{"compound": "BaNi5Si2", "space_group": "Immm", "method": "r²SCAN", "permittivity at 633 nm (ε1)": -5.7, "permittivity at 633 nm (ε2)": 18}
{"compound": "LaYRh4Si4", "space_group": "P4/mmm", "method": "r²SCAN", "permittivity at 633 nm (ε1)": -0.65, "permittivity at 633 nm (ε2)": 15}
{"compound": "ZrPd4Zn5", "space_group": "P4/mmm", "method": "r²SCAN", "permittivity at 633 nm (ε1)": -8.3, "permittivity at 633 nm (ε2)": 10}
{"compound": "Sr4NTe2", "space_group": "I4/mmm", "method": "r2SCAN+rVV10", "permittivity at 633 nm (ε1)": 3.1, "permittivity at 633 nm (ε2)": 0.58}
{"compound": "Pt6AgZn10", "space_group": "P-31m", "method": "r²SCAN", "permittivity at 633 nm (ε1)": -14, "permittivity at 633 nm (ε2)": 9.2}
{"compound": "LaRhSi3", "space_group": "I4mm", "method": "r²SCAN", "permittivity at 633 nm (ε1)": -0.22, "permittivity at 633 nm (ε2)": 19}
{"compound": "La3Mg2Ga", "space_group": "P-3m1", "method": "r²SCAN", "permittivity at 633 nm (ε1)": -2.3, "permittivity at 633 nm (ε2)": 23}
{"compound": "Sc6CuSn2", "space_group": "P-62m", "method": "r²SCAN", "permittivity at 633 nm (ε1)": 1.9, "permittivity at 633 nm (ε2)": 11}
{"compound": "CaMgPtSn", "space_group": "Cmc21", "method": "r²SCAN", "permittivity at 633 nm (ε1)": 0.47, "permittivity at 633 nm (ε2)": 14}
{"compound": "Sc5SbS4", "space_group": "Immm", "method": "r²SCAN", "permittivity at 633 nm (ε1)": -1.3, "permittivity at 633 nm (ε2)": 4.1}
{"compound": "La2IrAgC", "space_group": "P4/mmm", "method": "r²SCAN", "permittivity at 633 nm (ε1)": -5.9, "permittivity at 633 nm (ε2)": 16}
{"compound": "Rh2Al8Ge", "space_group": "C2/m", "method": "r²SCAN", "permittivity at 633 nm (ε1)": 6.2, "permittivity at 633 nm (ε2)": 37}
{"compound": "Sm3Ir2Si2", "space_group": "Cmcm", "method": "r²SCAN", "permittivity at 633 nm (ε1)": 3.6, "permittivity at 633 nm (ε2)": 17}
{"compound": "Eu3Cu2Zn2P4", "space_group": "P-3m1", "method": "r²SCAN", "permittivity at 633 nm (ε1)": 16, "permittivity at 633 nm (ε2)": 5.2}
{"compound": "Ag8Au3", "space_group": "C2/m", "method": "r²SCAN", "permittivity at 633 nm (ε1)": -17, "permittivity at 633 nm (ε2)": 2.2}
{"compound": "Ba3Mg7In2", "space_group": "P2/m", "method": "r²SCAN", "permittivity at 633 nm (ε1)": -6.0, "permittivity at 633 nm (ε2)": 16}